First-principles data

formula & space group & case & theory & remark & result \\
\hline
a-SiOCN containing 11 at.% H (Si40O40N18C10H14 cell) & - & reaction Si-N + H2 → Si-H + H-N of one molecule with one Si-N bond, cleavage of one typical 1.71 Å bond between the attacked Si (bonded to 1 O, 3 N) and N (bonded to 3 Si, at 117° and 135° to the cleaved bond) & r²SCAN+rVV10 & this method missed its lab check on reaction energies; the glass is a bond-switching model; the attacked bond doesn't fully break & ΔG_r (T = 25 °C, p_i = 1 bar for every gas) 2.69 eV; ΔG_r (T = 400 °C, p_i = 1 bar for every gas) 3.21 eV; ΔG_r (T = 900 °C, p_i = 1 bar for every gas) 3.93 eV \\
C & Fd-3m & F on C's site, charge -2, spin 1/2, about Cs symmetry, nucleus: C with 4 C at 1.48 to 1.56 Å, 1.48 Å from the atom with the most spin, mean of 2 alike & r²SCAN on HSE06 geometries & - & site spin magnetisation (Voronoi-cell integration) -0.009 electrons \\
h-BN & P63/mmc & S on N's site & DFT-HSE06 & - & r_min(S–B), charge state q = +1 1.79 Å; off-centre displacement of the S atom at charge +1 0.79 Å; r_min(S–B), charge state q = 0 1.83 Å; off-centre displacement of the S atom at charge 0 1.01 Å; r_min(S–B), charge state q = -1 1.87 Å; off-centre displacement of the S atom at charge -1 1.20 Å \\
HCl/α-Al2O3(0001) adsorption system (0.7 molecules nm⁻², initially clean surface) & - & simulation cell with a 1.37 nm² cross-section parallel to the surface & RPBE//r²SCAN+rVV10 & - & shift of the vacuum level from the unmodified surface, relative to the potential deep in the slab 0.66 eV \\
isolated O⁰–Lu⁰ atom pair & - & unrestricted formalism, lowest electronic state obtained & scalar-relativistic r²SCAN & - & twice the total spin projection (2S_z) at 1.1 Å 1; twice the total spin projection (2S_z) at 1.2 Å 1; twice the total spin projection (2S_z) at 1.3 Å 1; twice the total spin projection (2S_z) at 1.4 Å 1; twice the total spin projection (2S_z) at 1.5 Å 1 \\
the reaction chain-C6* → CCCC* + C2* on Al-terminated Al3Ti(110) & - & chain-C6: a chain of bare carbon atoms & r²SCAN+rVV10//rev-vdW-DF2 & the same calculation in rev-vdW-DF2 missed its lab check & barrier height from the adsorbed reactant to the transition state 1.20 eV \\
added oxygen atom in amorphous Ru72B28 & - & one simulation box, in the deepest energy well, surrounded by Ru at 1.98, 1.98, 2.01 and 2.02 Å & DFT-r2SCAN & a learned potential made the glass & q_Bader(O) -0.95 e; estimated oxygen partial volume v_O 9.2 Å3; Δr_max over all host atoms (found for Ru) 0.40 Å \\
low-density amorphous structure of InGaZnO4 at 5.53 grams per cubic centimetre & - & O atom (neighbours Ga at 1.82 Å (which has 4 O), In at 2.04 Å (5 O), In at 2.26 Å (4 O); 3.21 Å from the defect) at an O vacancy (charge 0; the missing O was bonded to 2 In and 1 Ga; nearest metals In at 1.9 Å, In at 2.0 Å, Ga at 2.9 Å, Zn at 3.9 Å and Zn at 4.0 Å) & DFT-r2SCAN & not checked against measurements; a learned potential made the glass; with the core hole its sign may differ & ΔE_B(O 1s, initial state) with respect to the pristine-film O average -0.46 eV; O 1s BE shift (initial state only, same atom, defective minus pristine) -0.43 eV \\
4H-SiC & P63mc & Mg on Si's site next to interstitial H, 4H polytype, charge -1, Cs symmetry, local vibrational mode: the 2nd highest of 3, a bend or wag of H across its bond to C & DFT-r2SCAN & - & change in harmonic vibrational frequency when carbon-13 replaces one carbon-12 atom 1.09 Å from the defect's hydrogen -5.3 1/cm \\
rutile-type TiO2 with 2 substitutional Bi on the Ti sublattice and 1 vacancy on the O sublattice per 12-formula-unit cell & - & lowest arrangement found, stress-free, space group Pm, the ideal rutile cell's axes a ≤ b, single domain at 0 K and fixed strain & r²SCAN+rVV10 with PBEsol's Born charges and ε∞ & this method missed its lab check; the rutile cell is partly reconstructed; the rutile cell can't hold a distortion that may lower it; a very soft mode makes the permittivity uncertain along one axis; functionals disagree on whether it's polar; the cell is polar, so this may be a frozen ferroelectric's response; its symmetry isn't settled; undoped rutile TiO2 comes out much too soft & orientationally averaged static dielectric constant 56.1; static dielectric tensor component ε_aa 61.4; static κ along the b axis 61.4; static dielectric constant along c 45.6 \\
4-layer stack of InSe in AbbA CaaC AbbA BaaB stacking & - & stacking sequence read from the bottom up, capital letters denote anions & optB86b-vdW & not checked against measurements & lattice constant (fixed at the monolayer value) 4.022 Å; per-interface interlayer cohesive energy 18.72 meV/Å^2; potential step (top vacuum minus bottom vacuum) -1.0 mV; out-of-plane dipole moment per unit area P_2D (positive upward) -0.009 pC/m \\
OH/H-terminated Si(100)-(2×1) (one of each per dimer, all OH on the same side of the dimer row) & - & cell's unreacted Si-H bonds (4, held in place) around the step O-H* + SiMe3(NMe2) → O-SiMe3* + HNMe2, cell covering 1.2 square nanometres & PBEsol Born charges & not checked against measurements; rough, from few k-points & total IR intensity of their stretching modes before the reaction step (electric field normal to the surface) 55 km/mol \\
HCHO adsorbed on Mo(110) & - & - & rev-vdW-DF2 & this method missed its lab check & binding energy to the surface (negative if bound) -2.39 eV; formation energy taking CH4(g), H2O(g) and H2(g) as reference states -0.06 eV \\
reaction Sc(acac)3(g) + 3 [Al(N(CH3)2)3]2(g) → Al3Sc(s) + 3 Al(N(CH3)2)2(acac)(g) + 12 CH3NCH2(g) + 6 H2(g) & - & acac: acetylacetonate & ωB97M-V with measured sublimation enthalpies and rev-vdW-DF2's formation energy of the solid & this method missed its lab check & ΔH_rxn(298 K) 21.61 eV \\
the gas-phase dissociation nBuSH⁻ (in loosely held pieces) → nPr⁻ + CH2SH & - & parent molecule: 1-butanethiol & ωB97M-V//ωB97X-D3(BJ) & not checked against measurements; the ion is at best metastable & dissociation energy (T = 0 K) 2.95 eV \\
uncharged aqueous species [VO2(C2H4NO2)(H2O)] & - & trigonal bipyramidal, singlet, ligand bound by 1 amine N and 1 carboxyl O; ligand, in any protonation state: glycinate & B3LYP-D4/C-PCM with 12 explicit outer waters & - & average bond distance between V and the carboxyl O of the ligand 2.007 Å; mean vanadium–amine nitrogen bond length 2.113 Å; mean V–O(oxido) bond length 1.617 Å; mean V–O(H2O) bond length 1.988 Å; H-bond count with outer waters (solute as donor) 3; no. of H-bonds accepted from outer H₂O 5 \\
free-standing pristine monolayer 1T-HfSe2 & - & - & r²SCAN+rVV10 & - & E_HOMO vs. vacuum -5.88 eV; energy of the lowest unoccupied state referenced to the vacuum level -4.96 eV \\
titanium disilicide (TiSi2) & Fddd & free-standing (001) slab, 0.64 nm thick,, 3-atomic-layer slab, current in the [1-10] direction at 300 K, axes chosen so that a < b < c & PBEsol on rescaled r²SCAN geometries & not checked against measurements & Sharvin conductance per unit width 4.18 G₀/nm; ballistic conductance per unit area 0.509 ×10¹⁵ S/m²; Sharvin conductance per unit area relative to the bulk value 0.815; relative conductivity σ/σ_bulk (constant-τ approximation, same τ for both) 0.350 \\
borosilicate glass with an atomic ratio B:Si = 4:15 (modeled as Si30B8O72) & - & reaction B-O + HF → B-F + H-O of one molecule with one B-O bond, site-averaged over 3 representative bonds & PBE0-D3(BJ) on r²SCAN+rVV10 geometries & the same calculation in r2SCAN+rVV10 missed its lab check on reaction energies; the glass is a bond-switching model; at some sites the attacked bond doesn't fully break & product-state energy with the free molecule plus empty glass as the zero of energy (negative = more stable) -0.18 eV \\
atomic F adsorbed on N-terminated ε-TaN(10-11) & - & - & RPBE//rev-vdW-DF2 & the same calculation in rev-vdW-DF2 missed its lab check on binding energies & harmonic-oscillator adsorption free energy at 10 Pa, 200 °C -4.83 eV; harmonic-oscillator adsorption free energy at 10 Pa, 300 °C -4.63 eV; harmonic-oscillator adsorption free energy at 10 Pa, 400 °C -4.42 eV \\
inward diffusion of B at the Cu(111) surface & - & 2.0 B atoms/nm², from its most stable site on the surface to that up to 2.15 Å deep & RPBE + harmonic transition-state theory on rescaled rev-vdW-DF2 geometries and vibrations & not checked against measurements & log₁₀[k(200 °C)/s⁻¹] 10.8; log₁₀[k(300 °C)/s⁻¹] 11.1; log₁₀[k(400 °C)/s⁻¹] 11.4 \\
isolated Mg⁰–Pd⁰ atom pair & - & unrestricted formalism, lowest electronic state obtained & scalar-relativistic ωB97M-V & unlike r2SCAN's & twice the total spin projection (2S_z) at 0.45 Å 0.00 \\
S substituting for Si at the coincidence interface of tetragonal MoSi2(110) with Ru(0001) & - & substituting on the most compressed Si site, one solute atom per 1.24 nm², matched at 7:19 surface cells, rotated by 4.2°, Ru strained by 1.6% and 1.3% & DFT-r2SCAN & not checked against measurements; an idealized interface, with no sites tried inside the Ru & ΔE_seg from a substitutional site in bulk MoSi2 (negative = attractive) -0.38 eV \\
non-polar Pbcn phase of HfO2 with 3.12% of the cations replaced by Al and 3.12% by Nb & - & zero pressure, one Hf30AlNbO64 SQS & r²SCAN+rVV10 & not checked against measurements & pseudocubic short-axis length 4.883 Å; second-longest pseudocubic lattice parameter 5.182 Å; maximum pseudocubic lattice parameter 5.693 Å \\